Calculated properties

reaction Sc(Me-amd)3(g) + SiH3N(CH3)2(g) → ScSi(s) + CH3NCH2(g) + 3 C2H4(g) + 6 HCN(g) + 13/2 H2(g), Me-amd: N,N'-dimethylacetamidinate
functional: RPBE//rev-vdW-DF2
remark: this method missed its lab check, putting depositions too far uphill
electronic reaction energy: 13.12 eV
reaction free energy with each gas at 1 bar (200 °C): 1.48 eV
reaction free energy with each gas at 1 bar (300 °C): -0.55 eV
reaction free energy with each gas at 1 bar (400 °C): -2.59 eV

zinc-blende GaAs (F-43m), N on As's site next to Si on As's site, charge -1, Cs symmetry
functional: HSE06 at r2SCAN's lattice
mean distance from N to 4 Ga neighbours (for the defect's N, 64-site cell, one k-point): 2.077 Å
mean distance from Si to 4 Ga neighbours (for the defect's Si, 64-site cell, one k-point): 2.396 Å

hexagonal La2O3 (P-3m1), Al on La's site next to a vacancy of O, charge -2, spin 1, on the O site with 4 La at a mean 2.39 Å, about C1 symmetry, nucleus: La with 7 O at 2.31 to 2.75 Å, 8.73 Å from the atom with the most spin
functional: r2SCAN on HSE06 geometries
remark: hardly checked against measurements for such a metal; the ground state is unsure; probably depends on the cell's size; the orbital term is left out, and may be large; the isotropic part lacks core polarization
isotropic ¹³⁹La hyperfine coupling a: 12.5 MHz
axial ¹³⁹La hyperfine coupling b (A∥ = a + 2b): -0.28 MHz

Si-rich hydrogenated amorphous silicon nitride (a-SiN:H, 13 at.% H, Si52N56H16 supercell), reaction Si-N + HCl → Si-Cl + H-N of one molecule with one Si-N bond, attack on Si with 3 N and 1 Si neighbours at one 1.78 Å bond chosen for a low-lying transition state, the departing N joined to 3 Si at 103° and 113° to the bond
functional: PBE0-D3(BJ) on r2SCAN+rVV10 geometries
remark: the glass is a bond-switching model; the attacked bond doesn't fully break
theoretical gap of the cell at Γ (at the transition state): 3.95 eV
theoretical gap of the cell at Γ (in the product): 3.94 eV

amorphous InGaO_x (In/Ga = 1/5), O atom (bonded to 1 In and 2 Ga at 1.85 to 2.48 Å), pristine, quenched model 6
functional: r2SCAN with semicore states
remark: such values missed their lab check; a learned potential made the glass
quadrupole coupling C_Q of ¹⁷O: 4.57 MHz

B in-diffusion at Ni/Si-terminated NiSi(111), in the b < a < c setting, B surface density 1.3 atoms/nm², from the most stable site in the top 2.15 Å to the most stable site 2.15 to 4.3 Å below the surface
functional: RPBE on rescaled rev-vdW-DF2 geometries
remark: not checked against measurements; the saddle leads to a state with a displaced host atom; not the effective barrier, as the route passes a lower minimum that would trap the atom
energy of the saddle point relative to the starting site (without zero-point energy): 1.11 eV

monoclinic hafnium dioxide (P2_1/c), W_Hf–Sc_Hf complex, charge -1, spin 1, about C1 symmetry, nucleus: W with 7 O at 1.99 to 2.21 Å, part of the defect and with the most spin
functional: HSE06
net spin on the atom (in its Voronoi cell): 1.512 electrons
net s spin on the atom (in its PAW sphere): 0.071 electrons
net p spin on the atom (in its PAW sphere): 0.006 electrons
net d spin on the atom (in its PAW sphere): 1.435 electrons
net f spin on the atom (in its PAW sphere): 0.001 electrons

TaN (P-6m2), S migration by the interstitial mechanism, at rest S takes a site of N and pushes that atom out, in the fastest direction, within the (001) plane, under 1 bar each of H2S and H2, as if the solution stayed dilute and no compound formed
functional: RPBE + harmonic transition-state theory on rescaled r2SCAN geometries and vibrations
remark: not checked against measurements; the small cell strains the interstitial, raising its energy; the small cell strains the saddle, raising its energy; a lower path may have been missed
log10 of the permeability in atoms/(m s) (100 °C): -131.9
log10 of the permeability in atoms/(m s) (400 °C): -64.5
log10 of the permeability in atoms/(m s) (800 °C): -33.1

Ti(HI)(NH)I3* → Ti(NH)I3* + HI* on N/Ti-terminated TiN(100)
functional: harmonic transition-state theory on optB88-vdW//rev-vdW-DF2
remark: the same calculation in rev-vdW-DF2 missed its lab check on barriers; a lower minimum than the products' lies just after the saddle
log10 of the backward rate constant in s⁻¹ (300 °C, per site at unit coverages): 11.3

OH-terminated α-cristobalite SiO2(101) with 4.9 single Si-OH groups per nm², band of the Si-O stretch of OH bonded to Si (mixed with the motion of the slab's own bonds; 3 modes per cell) at the reacting site after the step O-H* + HfI4 → O-HfI3* + HI, 1.6 nm² per periodic cell
functional: rev-vdW-DF2
remark: such values missed their lab check in r2SCAN+rVV10; the product may have lower forms
harmonic wavenumber (intensity-weighted mean): 944 cm-1

amorphous InGaZnO_x (In/Ga/Zn molar ratio 4/1/1), 12 Zn atoms, pristine, quenched model 6
functional: r²SCAN
remark: not checked against measurements; a learned potential made the glass
standard deviation over atoms of the initial-state Zn 1s shift: 0.23 eV
lowest initial-state Zn 1s binding-energy shift (relative to their mean): -0.32 eV
highest initial-state Zn 1s binding-energy shift (relative to their mean): 0.34 eV

initially bare ZrN(100), after replacing 4.8 N per nm² by 3 F each, removal of one surface atom as NF3(g), 0.84 nm² cell
functional: RPBE//r2SCAN+rVV10
remark: not checked against measurements; a rebuilt layer, which a real surface needn't reach; an upper bound; its electronic state is in doubt; r2SCAN+rVV10's magnetism here may be an artefact
removal energy (at the easiest site found, with any ligands taken from the surface): 15.72 eV

amorphous InZnO_x (In/Zn = 1/5), H atom (neighbours Zn at 1.69 Å (which has 3 O), Zn at 1.76 Å (3 O); nearest O at 2.71 and 2.80 Å) at an O vacancy holding two H (charge +2; as one H on metal and a hydroxyl; the missing O was bonded to 2 In and 2 Zn; nearest metals Zn at 1.9 Å, Zn at 1.9 Å, In at 2.6 Å, In at 2.9 Å and Zn at 3.3 Å)
functional: LAK on r2SCAN geometries
remark: such values missed their lab check, which had only other elements; a learned potential made the glass
quadrupole coupling C_Q of ²H: 0.055 MHz
field-gradient asymmetry η: 0.21

alpha-quartz germanium oxide (P3_121), S_O defect, M_tot = 0 μ_B at q = +2, M_tot = 1 μ_B at q = +1, metastable state at q = +1
functional: DD-r2SCAN
remark: it has rearranged away from the named sites; the same atoms are lower as another defect; such barriers missed their lab check, and real ones can be far lower
Marcus capture barrier (electron capture at charge +2): 0.41 eV
classical capture barrier from the configuration-coordinate curves (hole capture at charge +1): 1.54 eV
Marcus capture barrier (hole capture at charge +1): 0.66 eV

ZrSi2 (zirconium disilicide) (Cmcm), Zn diffusing interstitially, lattice parameters ordered b > a > c
functional: r²SCAN
Bader charge of Zn (at the transition state): -0.24 e
magnetic moment of Zn (at the transition state): 0 μB
relaxation volume (at the transition state): 18.1 Å³
shortest Zn-Si distance (at the transition state): 2.27 Å
shortest Zn-Zr distance (at the transition state): 2.70 Å

amorphous GeSe2, reaction Ge-Se + HF → Ge-F + H-Se of one molecule with one Ge-Se bond, at one 2.37 Å bond picked as typical, with the attacked Ge bonded to 4 Se, and the leaving Se to 2 Ge at an angle of 98° to the bond
functional: rev-vdW-DF2 on r2SCAN+rVV10 geometries
remark: barely checked against measurements; a learned potential made the glass; probably about 0.2 eV too low, to judge by coupled cluster on molecules; the highest of 2 saddles
transition-state energy (relative to the free gas and the empty glass): 0.90 eV
activation barrier (from the molecule's lowest state beside the bond): 1.29 eV

amorphous InGaO_x (In/Ga = 3/1), O atom (bonded to 3 In; 2.65 Å from the defect) at an O vacancy holding two H (charge 0; as two H on metals; the missing O was bonded to 3 In and 1 Ga; nearest metals In at 2.1 Å, Ga at 2.2 Å, In at 2.3 Å, In at 2.4 Å and In at 3.3 Å)
functional: HSE06 on r2SCAN geometries
remark: such values missed their lab check; a learned potential made the glass
quadrupole coupling C_Q of ¹⁷O: 5.13 MHz

amorphous InGaZnO_x (In/Ga/Zn molar ratio 1/2/1), O atom (bonded to 1 In and 2 Ga; to 2 In and 2 Ga without the defect; 3.60 Å from the defect) at interstitial H (charge +1; as a hydroxyl; nearest metals Ga at 2.4 Å, Ga at 2.5 Å, Zn at 2.9 Å, In at 3.1 Å and Ga at 3.2 Å)
functional: HSE06 on r2SCAN geometries
remark: such values missed their lab check; a learned potential made the glass
quadrupole coupling C_Q of ¹⁷O: 3.80 MHz

the reaction Sc(acac)3* → Sc(acac)2* + acac* on Al/Sc-terminated Al3Sc(111) precovered with 15.3 Al per nm², 2.03 nm² cell, acac: acetylacetonate
functional: r2SCAN+rVV10//rev-vdW-DF2
remark: the same calculation in rev-vdW-DF2 missed its lab check on clean surfaces' barriers; the barrier may be far too high, as the path may not begin at the reactant's lowest pose; the surface itself rearranges; DFT didn't follow the whole path
energy of the transition state relative to the gas-phase reactant: -1.40 eV

interstitial Ga in amorphous Ta50Si20N30, seeded in the largest open-volume sites and relaxed, site-averaged
functional: RPBE on r2SCAN geometries
remark: not checked against measurements; a learned potential made the glass
solution energy (against bulk Ga): 0.92 eV

CaF2(111), reaction Ca* + 2 F* + 2 CH3OH(g) → Ca vacancy + Ca(OCH3)2(g) + 2 HF(g) at a top Ca atom (originally bonded to 7 F), 1.52 nm² cell
functional: rev-vdW-DF2//r2SCAN+rVV10
remark: r2SCAN+rVV10 missed its lab check on which materials etch
overall reaction energy per atom removed: 7.22 eV

C substituting for O near the a-HfO2/a-In2O3 interface, a-In2O3 side of interface 1, d = 2.3 Å
functional: HISS
remark: one site in one model; one charge is only metastable; includes a wider rearrangement of the stack; an unsure charge correction; the same calculation in HSE06 missed its lab check
transition level above valence band of amorphous In2O3 (+6/+4): 4.08 eV

short-circuited TaN(111)/Hf0.5Zr0.5O2(001)/TaN(111) capacitor with a polar Pca2_1 film and Ta-terminated electrodes, 8 cation planes thick, ordered alloy, rock-salt TaN strained to fit the film, abrupt single-domain model, polarization counted from cubic fluorite, with 1 O added for each outermost cation at its top interface, polarized away from the top interface
functional: PBEsol on r2SCAN+rVV10 geometries
remark: not checked against measurements
out-of-plane electric field in the film (negative if it opposes the polarization): 4.8 MV/cm

reaction Rh(C2H4)2(acac)* → Rh(CH3C(O)CHC(CH2)O)(C2H4)2* + H* on Rh(111) precovered with 10.2 O per nm², 1.57 nm² cell, acac: acetylacetonate
functional: harmonic transition-state theory on r2SCAN+rVV10//rev-vdW-DF2
remark: the same calculation in rev-vdW-DF2 missed its lab check on clean surfaces' barriers; the energy of spin polarization is rev-vdW-DF2's; any barrier to entering the layer is left out; the slab's lower magnetic state isn't used; may be too fast, as any rise to the separated fragments isn't counted
log10 of the reaction probability per collision from the gas (300 °C, if the layer doesn't block it): -0.2